First-principles data

- Cu2NiTiO4 (P2/m), gap: HSE06, wavelength: 589, thickness: 500: an independent-particle absorption spectrum (r²SCAN+U, shifted to HSE06's gap) calculated energy of the absorption threshold above the fundamental gap 0.12 eV, refractive index at 589 nm 2.83, double refraction for 589 nm light 0.196
- gallium selenide (I4/mcm): an independent-particle absorption spectrum (r²SCAN, shifted to HSE06's gap) calculated energy of the absorption threshold above the fundamental gap 1.45 eV, double refraction for 589 nm light 0.028, refractive index at 589 nm 3.76; vs experiment: GaSe (phase not stated): size of the birefringence 0.35 (single crystal, approximate), refractive index 2.6 (mid-infrared)
- BaSrZr2SeS5 (P21/m), gap: own, wavelength: 1550, thickness: 500: r2SCAN meta-GGA calculated energy of the absorption threshold above the fundamental gap 0.95 eV, calculated Kane energy parameter of the lowest vertical band-to-band transition 0.00 eV, refractive index at 1550 nm 2.66, double refraction for 1550 nm light 0.197
- HgZn4Te5 (R3m): an independent-particle absorption spectrum (r²SCAN, shifted to HSE06+D3's gap) calculated energy of the absorption threshold above the fundamental gap 0.10 eV
- NaCl-type magnesium selenide: an independent-particle absorption spectrum (r²SCAN, shifted to HSE06's gap) calculated energy of the absorption threshold above the fundamental gap 0.90 eV, double refraction for 589 nm light 0.000, refractive index at 589 nm 2.55; vs experiment: refractive index 2.44 (rock salt, at 589 nm)
- Bi2HfTiO7 (Imma): an independent-particle absorption spectrum (r²SCAN, shifted to HSE06's gap) calculated energy of the absorption threshold above the fundamental gap 0.13 eV, double refraction for 589 nm light 0.032, refractive index at 589 nm 2.55
- calcium peroxide (C2/c), gap: HSE06, wavelength: 589, thickness: 500: an independent-particle absorption spectrum (r²SCAN, shifted to HSE06's gap) calculated energy of the absorption threshold above the fundamental gap 0.23 eV, refractive index at 589 nm 1.77, double refraction for 589 nm light 0.205; vs experiment: CaO2 (tetragonal, I4/mmm): refractive index 1.895 (at 589 nm)
- germanium diselenide (P42/nmc): an independent-particle absorption spectrum (r²SCAN, shifted to HSE06's gap) calculated energy of the absorption threshold above the fundamental gap 0.20 eV, double refraction for 589 nm light 0.327, refractive index at 589 nm 2.91; vs experiment: GeSe2 (phase not stated): refractive index 2.83 (at 589 nm, middle principal value)
- matlockite-type calcium fluorobromide, gap: HSE06, wavelength: 589, thickness: 500: an independent-particle absorption spectrum (r²SCAN, shifted to HSE06's gap) calculated energy of the absorption threshold above the fundamental gap 0.18 eV, refractive index at 589 nm 1.79, double refraction for 589 nm light 0.065
- LiCu4B9C12N9I5 (P1), gap: HSE06, wavelength: 589, thickness: 500: an independent-particle absorption spectrum (r²SCAN+rVV10, shifted to HSE06's gap) calculated energy of the absorption threshold above the fundamental gap 0.00 eV, refractive index at 589 nm 2.14, double refraction for 589 nm light 0.289
- pyrite-type SiO2 (Pa-3), gap: own, wavelength: 193, thickness: 500: r2SCAN meta-GGA calculated energy of the absorption threshold above the fundamental gap 0.01 eV, calculated Kane energy parameter of the lowest vertical band-to-band transition 6.68 eV, refractive index at 193 nm 1.93, double refraction for 193 nm light 0.000; vs experiment: SiO2 (quartz, P3121): refractive index 1.54 (natural), size of the birefringence 0.009 (approximate value)
- HfZrCl8 (C2), gap: HSE06, wavelength: 589, thickness: 500: an independent-particle absorption spectrum (r²SCAN+rVV10, shifted to HSE06's gap) calculated energy of the absorption threshold above the fundamental gap 0.13 eV, refractive index at 589 nm 2.01, double refraction for 589 nm light 0.066
- Cd2AsI (P-4m2): an independent-particle absorption spectrum (r²SCAN+rVV10, shifted to HSE06's gap) calculated energy of the absorption threshold above the fundamental gap 0.04 eV, double refraction for 589 nm light 0.251, refractive index at 589 nm 2.96
- Ba4HfTi3O12 (I4mm): an independent-particle absorption spectrum (r²SCAN, shifted to HSE06's gap) calculated energy of the absorption threshold above the fundamental gap 0.34 eV, double refraction for 589 nm light 0.042, refractive index at 589 nm 2.25
- LiYVWO6 (P21): r²SCAN+U calculated energy of the absorption threshold above the fundamental gap 0.10 eV, double refraction for 589 nm light 0.528, refractive index at 589 nm 0.59
- NaCl-type cesium hydride: an independent-particle absorption spectrum (r²SCAN, shifted to HSE06's gap) calculated energy of the absorption threshold above the fundamental gap 0.00 eV, double refraction for 589 nm light 0.000, refractive index at 589 nm 1.74; vs experiment: refractive index 1.28 (at 589 nm)
- YMoO3 (Pnma), gap: HSE06, wavelength: 633, thickness: 200: an independent-particle absorption spectrum (r²SCAN+U, shifted to HSE06's gap) calculated energy of the absorption threshold above the fundamental gap 0.30 eV, refractive index at 633 nm 2.34, double refraction for 633 nm light 0.101
- CaAuO2 (Cmce): an independent-particle absorption spectrum (r²SCAN, shifted to HSE06's gap) calculated energy of the absorption threshold above the fundamental gap 0.29 eV, double refraction for 589 nm light 0.985, refractive index at 589 nm 2.81
- BaPrAuS3 (Cmcm): an independent-particle absorption spectrum (r²SCAN+rVV10, shifted to HSE06's gap) (remark: 4f levels left out) calculated energy of the absorption threshold above the fundamental gap 0.34 eV, double refraction for 589 nm light 0.093, refractive index at 589 nm 2.76
- KNbO2 (P63/mmc): an independent-particle absorption spectrum (r²SCAN, shifted to HSE06's gap) calculated energy of the absorption threshold above the fundamental gap 0.40 eV, double refraction for 589 nm light 1.357, refractive index at 589 nm 3.15
- ZrI3 (Pmmn): an independent-particle absorption spectrum (r²SCAN+rVV10, shifted to HSE06's gap) calculated energy of the absorption threshold above the fundamental gap 0.29 eV, double refraction for 589 nm light 1.138, refractive index at 589 nm 1.62
- Y4Si3H4Br4F10 (C2/m): an independent-particle absorption spectrum (r²SCAN, shifted to HSE06's gap) calculated energy of the absorption threshold above the fundamental gap 0.14 eV, double refraction for 589 nm light 0.375, refractive index at 589 nm 1.88
- Zn9Ga4Te11 (Cm), gap: HSE06, wavelength: 589, thickness: 500: an independent-particle absorption spectrum (r²SCAN, shifted to HSE06's gap) calculated energy of the absorption threshold above the fundamental gap 0.10 eV, refractive index at 589 nm 3.30, double refraction for 589 nm light 0.197
- KInSb4 (Pnma), gap: own, wavelength: 589, thickness: 500: r2SCAN meta-GGA calculated energy of the absorption threshold above the fundamental gap 0.14 eV, calculated Kane energy parameter of the lowest vertical band-to-band transition 0.00 eV, refractive index at 589 nm 4.25, double refraction for 589 nm light 0.406